Calculated properties

Calculations on La5N6Nb (No. 12) with DFT (r2SCAN) yield a bandwidth of hyperbolic dispersion of 0.00 eV and a mean imaginary dielectric constant ε₂ due to interband transitions at wavelengths of 800 to 2500 nm of 6.9.
Calculations on GaIn12Mg7 (No. 148) with DFT (r2SCAN) yield a Drude plasma frequency of 5.73 eV, a r.m.s. Fermi speed of 8.55 ×10⁵ m/s, a figure of merit ρ0λ of 13.6 ×10⁻¹⁶ Ω m², a minimum plasma frequency of 5.23 eV, a maximum Drude plasma frequency of 5.97 eV and a ρ0λ along the best axis of 12.9 ×10⁻¹⁶ Ω m².
Calculations on C2N3S3 (No. 14) with r2SCAN+rVV10 yield a Bader partial charge averaged over C sites of 0.45 e, a Bader partial charge averaged over N sites of -1.30 e and a Bader partial charge averaged over S sites of 1.00 e.
With DFT (r2SCAN), we obtain for AlFe2Ni9 (No. 123) a R(450 nm) of 64 %, a R(550 nm) of 69 %, a R(633 nm) of 70 % and a R(650 nm) of 69 %.
With DFT (r2SCAN), we obtain for CoNi2PtN (P4/mmm) a site-projected magnetic moment of Co of 1.81 μB, a site-projected magnetic moment of Ni of 0.52 μB, a site-projected magnetic moment of Pt of 0.31 μB and a site-projected magnetic moment of N of 0.09 μB.
Calculations on Al2Cu2IrPdZr2 (No. 115) with DFT (r2SCAN) yield an Im ε_inter at ħω = 3 eV of 13 and an Im ε_inter at ħω = 5 eV of 14.
Calculations on CRe2 (No. 194) with DFT (r2SCAN) yield a real part of the dielectric constant at a wavelength of 633 nm of 14 and an ε″(633 nm) of 15.
Calculations on the 193Ir Mössbauer spectrum of Sc3MgIr4 (R-3m) with DFT (r2SCAN) yield a site-averaged isomer shift δIS (rel. to Ir metal) of 0.78 mm/s.
Calculations on Li2TlInTe4 (I-4) with hybrid DFT (HSE06) yield a theoretical Eg (direct) of 1.71 eV, a theoretical electronic band gap Eg with SOC included of 1.39 eV and a theoretical direct band gap with SOC of 1.41 eV.
Calculations on Cu3LaS3 (No. 162) with DFT (r2SCAN) yield a m*_DOS (electrons) of 2.2 m0, a conduction-band effective DOS at 300 K of 8.2e+19 per cm³, an energy separation between the two lowest conduction bands of 0.11 eV, a mh* of 0.82 m0, a valence-band density-of-states effective mass of 1.5 m0 and a valence band effective density of states Nv at 300 K of 4.7e+19 per cm³.
Calculations on K2Mg5Sn3 (No. 139) with hybrid DFT (HSE06) yield a theoretical electronic band gap Eg with SOC included of 0.00 eV.
Calculations on Rb2Ti2O5 (C2/m) with DFT (r2SCAN) yield an avg. Bader vol. (Rb) of 25.4 Å^3, an avg. Bader vol. (Ti) of 7.8 Å^3 and an avg. Bader vol. (O) of 16.5 Å^3.